Simulation summary

| Crystal | Method | Al-I bond length in the first product (bond formed by the reaction) [Å] | Mayer bond index for the Al-I bond formed in the first product | Hirshfeld partial charge on the Al atom of the first product [e] | d(H–F) of the new bond in the second product [Å] | Mayer bond order (MBO) of the newly formed H–F bond in the second product |
|---|---|---|---|---|---|---|
| gas-phase formation of AlI3 and HF from AlFI2 and HI by protonolysis | ωB97X-D3(BJ) | 2.43 | 1.29 | 0.35 | 0.93 | 0.97 |
| the gas-phase protolysis AlF2I + HI → AlFI2 + HF | ωB97X-D3(BJ) | 2.42 | 1.28 | 0.50 | 0.93 | 0.97 |